{"formula": "NbMoW5", "sg": "Cm", "xc": "r2SCAN", "average DOS within approximately ±0.4 eV of the Fermi level [states/eV per atom]": 0.395, "energy relative to the composition-weighted average of NbMo6 and NbW6 in their R-3m forms [meV per atom]": -1.967}
{"formula": "orthorhombic Ti7As2S2", "sg": "Imm2", "xc": "HSE06", "average DOS within approximately ±0.4 eV of the Fermi level [states/eV per atom]": 0.440}